Calculated properties

| crystal | system | theory | remark | result |
|---|---|---|---|---|
| excess carbon atom in a-TiN | zero-point energy omitted, average of the model structures | RPBE on rescaled r2SCAN geometries | not checked against measurements; a site's energy may be too low, if the glass itself settled; a most stable site has a host atom moved to another place, and a lower one may have been missed; a learned potential made the glass | per-atom solution energy at the ground-state site, relative to diamond -0.47 eV |
| zinc-blende GaAs | complex of oxygen at the arsenic position and silicon at the arsenic position (O_As–Si_As), charge 0, Cs symmetry, local vibrational mode: the 5th highest of 6, mainly a stretch of Ga-Si | r²SCAN | - | ω_harm 351 cm-1; ω_harm (defect ²⁸Si → ³⁰Si) 343 cm-1 |
| α-cristobalite SiO2(101) with 4.9 single silanols per nm² | reaction O-SiH2(NHtBu)* + N2O → O-SiH(NHtBu)(OH)* + N2 (oxidant's insertion; following O-H* + SiH2(NHtBu)2 → O-SiH2(NHtBu)* + tBuNH2; the grafted Si is bonded to one O of the surface), 1.63 nm² cell | transition-state theory on rev-vdW-DF2//r2SCAN+rVV10 | not checked against measurements; a lower path may exist | log10(k_f/s⁻¹) at 300 °C starting from the adsorbed pre-reaction complex -2.8; log10(k_f/s⁻¹) at 400 °C starting from the adsorbed pre-reaction complex -0.4 |
| solid Cd(C6H12N2)(Me)2 (C6H12N2 has SMILES C1CN2CCN1CC2) | molecular solid, space group: Pnma, formula units per primitive cell: 4 | rev-vdW-DF2 | this method missed its lab check on differences between like compounds; melting and decomposition are ignored; this method overstates metal-organics' vapor pressures, on average over tenfold; a very soft mode may overstate the entropy and pressure; this functional's sublimation energies depend on the pseudopotentials | log10 VP (Pa, 25 °C) -2.7; log10 VP (Pa, 75 °C) 0.0; log10 VP (Pa, 125 °C) 1.9; log10 VP (Pa, 175 °C) 3.5; T_sub(P_vap = 1 Torr) 404 K |